First-principles data

With PW6B95-D3(BJ)//ωB97X-D3(BJ), we obtain for the product complex of the gas-phase reaction Mo(N(CH3)2)4 + SiH(NH2)3 → MoH(N(CH3)2)3 + Si(NH2)3(N(CH3)2) (singlet; second reactant: a molecular model of a hydride on nitride; surface modeled: silicon nitride) (remark: not checked against measurements) a ΔH(298 K) relative to separated reactants of -28.6 kJ/mol.

Calculations on an intermediate in the gas-phase protonolysis reaction PtHF$_5$ + H$_2$ → PtH$_2$F$_4$ + HF (triplet, whose only reacting bonds are the old Pt-F and the new H-F) with PBE0-D3(BJ)//ωB97X-D3(BJ) (remark: not checked against measurements; a species has a lower, rearranged form; strong spin-orbit coupling is left out) yield a ΔH(298 K) relative to separated reactants of -127.2 kJ/mol.

Calculations on the gas-phase adduct of TiI4 with CH3SH preceding protonolysis to Ti(CH3S)I3 and HI (2S+1 = 1) with r2SCAN-D4//ωB97X-D3(BJ) (remark: not checked against measurements) yield a ΔH(298 K) relative to separated reactants of -26.8 kJ/mol.

With PW6B95-D3(BJ)//ωB97X-D3(BJ), we obtain for an intermediate of the gas-phase silylation Rh(EtCp)(cod) + SiH4 → Rh(SiH3)(cod) + EtCpH (singlet, whose only reacting bonds are the old Rh-C and the new Rh-Si; EtCpH: 1-ethylcyclopentadiene, cod: 1,5-cyclooctadiene) (remark: not checked against measurements) a ΔH(298 K) relative to separated reactants of 20.0 kJ/mol.